r²SCAN gives H4CoO2Cl2 [C2/m] a max. atomic spin moment m_s of 2.664 μ_B. In experiments on it, the ordered moment is 3.3 μB (for Co).
r²SCAN predicts that NiBa₂SbO₆ [No. 225] has a max. atomic spin moment m_s of 1.830 μ_B.